Calculated properties

[DFT-PBEsol] InAl3N2PAs (Pmm2): density of states within about 0.4 eV of the Fermi level = 0.208 states/eV per atom, highest zone-centre vibration of the computed cell = 600.7 cm⁻¹, energy of mixing from In4N2PAs and Al4N2PAs in the Pmm2 structure = -6.242 meV/atom
[DFT (LDA)] PbO2 (Pnma): density of states within about 0.4 eV of the Fermi level = 0.562 states/eV per atom
[DFT (LDA)] Co2RhNi3Mg6 (Immm): density of states within about 0.4 eV of the Fermi level = 0.930 states/eV per atom
[SCAN] ordered MoGe0.25Si1.75 (Pmm2): density of states within about 0.4 eV of the Fermi level = 0.097 states/eV per atom